Calculated properties

We ran r2SCAN on SrAu₃Ga₄ in P4/mmm and found that its reflectance trough wavelength is 670 nm and its reflectivity at the dip is 68 %.

When Fr₃RbSe₂ in P4̄m2 is calculated with r²SCAN+rVV10, the zz component of the Rb electric-field-gradient tensor in its principal axis system is 0.58 ×10²¹ V/m², the electric field gradient asymmetry η at the rubidium nucleus is 0.00, the Rb NQCC (absolute value) is 1.86 MHz, the highest Rb NQR frequency is 0.929 MHz, the zz component of the Se electric-field-gradient tensor in its principal axis system is 2.23 ×10²¹ V/m² and the electric field gradient asymmetry η at the selenium nucleus is 0.98.

We ran r²SCAN+rVV10 on SrLaAuTe₃ in Cmcm and found that its Pugh ratio (K/G) is 3.49, its longitudinal sound velocity is 2.83 km/s, its transverse elastic wave velocity vt is 1.29 km/s, its vm is 1.45 km/s, its TD is 136 K and its minimum lattice thermal conductivity κ_min is 0.30 W/(m·K).

When Sm₂GeB₂O₈ in Pbcn is calculated with r2SCAN, the ΔE(VB1–VB2) is 0.00 eV.

We ran r2SCAN on NdRhIn in P6̄2m and found that its CIELAB lightness is 77, its CIELAB a* (+ red, − green) is -2, its b* value is -5 and its CIELAB chroma C* is 5.

We ran r2SCAN on ZnMoO₄·H₂O in C2/c and found that its [101] hole mass is 1.9 mₑ, its effective hole mass parallel to b is 3.6 mₑ and its effective mass of holes in a direction inclined at 9° to [101̄] is 7.9 mₑ.

When C₁₄H₁₄Zr in Cc is calculated with r²SCAN+rVV10, the electron density-of-states effective mass is 3.9 mₑ, the NC (300 K) is 1.9e+20 per cm³, the energy difference between the first and second conduction bands is 0.09 eV, the mh* is 32 mₑ, the density of states effective mass of holes is 14 mₑ and the effective density of states for holes at T = 300 K is 1.3e+21 per cm³.

We ran r²SCAN+rVV10 on RbZn2NpCl8 in R-3 and found that its ΔE to next VB (same spin) is 0.10 eV and its energy separation between the spin-up and spin-down valence-band maxima is 1.60 eV.

When Mg₄RhIrGe₂ in P6̄m2 is calculated with r2SCAN, the mean atoms-in-molecules (AIM) basin volume for Mg is 6.4 Å^3, the mean atoms-in-molecules (AIM) basin volume for Rh is 33.0 Å^3, the mean atoms-in-molecules (AIM) basin volume for Ir is 36.0 Å^3 and the mean atoms-in-molecules (AIM) basin volume for Ge is 21.8 Å^3.

We ran r2SCAN on Ir₃Si₅ in P2₁/c and found that its bulk modulus is 203 GPa.

We ran r²SCAN+rVV10 on CsNpGe₂Br₈ in R3̄ and found that its mh (∥ ab) is 11 mₑ.

We ran r2SCAN on Sc₃Ag₂Sn in Cmmm and found that its absorptive part of the interband relative permittivity at 3 eV is 8.8 and its absorptive part of the interband relative permittivity at 5 eV is 7.8.

We ran r2SCAN on Sc₂Hf₂Rh₃ in R3̄m and found that its bare plasma frequency ωpl is 4.08 eV, its Fermi velocity vF (rms) is 5.76 ×10⁵ m/s, its ρ·λ is 17.9 ×10⁻¹⁶ Ω m², its minimum plasma energy ħω_p is 3.27 eV, its maximum Drude plasma frequency is 4.43 eV and its ρ0λ along the best axis is 15.2 ×10⁻¹⁶ Ω m².

We ran r²SCAN+rVV10 on 1T-platinum(IV) sulfide and found that its 11 component of the elastic stiffness tensor in Voigt notation is 212 GPa, its 12 component of the elastic stiffness tensor in Voigt notation is 64.2 GPa, its 13 component of the elastic stiffness tensor in Voigt notation is 27.5 GPa, its 33 component of the elastic stiffness tensor in Voigt notation is 24.3 GPa, its 44 component of the elastic stiffness tensor in Voigt notation is 25.4 GPa and its 14 component of the elastic stiffness tensor in Voigt notation is -15.5 GPa.

When Ni2VGa in I4/mmm is calculated with r2SCAN, the CIELAB lightness is 77, the CIELAB a* (+ red, − green) is -2, the b* value is -5 and the CIELAB chroma C* is 5.

We ran r2SCAN on Sc4BCl6 in Pbam and found that its maximum ρλ over the transport axes is 238 ×10⁻¹⁶ Ω m².

When Ba₂Rh₃ in P3̄m1 is calculated with r²SCAN+rVV10, the spectral width of the hyperbolic regime is 0.00 eV and the average interband contribution to Im(ε) in the 800–2500 nm range is 33.

When Rb₂CmBr₆ in P3̄m1 is calculated with r²SCAN+rVV10, the magnitude of the Cm spin magnetic moment with spin-orbit coupling is 6.34 μB and the net μ_spin (SOC) is 5.91 μB per formula unit.

When GaCrSe₃ in Pnma is calculated with r2SCAN, the maximum spin moment within an atomic sphere is 2.94 μB, the average spin splitting in the highest 1 eV of occupied states is 0.017 eV, the mean spin-splitting energy over the first 1 eV of the unoccupied bands is 0.009 eV and the relative energy of the lowest-lying non-altermagnetic spin structure (lowest altermagnet taken as zero) is 1.3 meV per magnetic atom.

We ran r²SCAN + spin-orbit coupling on VIrGe in F4̄3m and found that its valence-band spin-splitting energy is 0.00 meV, its α (VB spin splitting) is 0.06 eV Å and its spin-splitting energy ΔE (CB) is 0.00 meV.

We ran r2SCAN on the 119Sn Mössbauer spectrum of ScRh2Sn in P4/mmm and found that its Sn isomer shift relative to CaSnO₃ or SnO₂ is 1.44 mm/s, its tin quadrupole splitting Δ is -0.58 mm/s, its zz component of the Sn electric-field-gradient tensor in its principal axis system is 7.00 ×10²¹ V/m² and its electric field gradient asymmetry η at the tin nucleus is 0.00.

When Ta₅GaAlSn in Fmmm is calculated with r2SCAN, the calculated band-gap energy is 0.0 eV.

We ran r2SCAN on Y₂Sc₃Pd₂ in C2/m and found that its magnetization is 0.16 T and its spin polarization at the Fermi level is 35 %.

We ran r2SCAN on Sc3PtSi3 in C2/m and found that its absorptive part of the interband relative permittivity at 0.5 eV is 62, its absorptive part of the interband relative permittivity at 0.75 eV is 48, its absorptive part of the interband relative permittivity at 1 eV is 30, its absorptive part of the interband relative permittivity at 1.25 eV is 15, its absorptive part of the interband relative permittivity at 1.5 eV is 15 and its absorptive part of the interband relative permittivity at 2 eV is 15.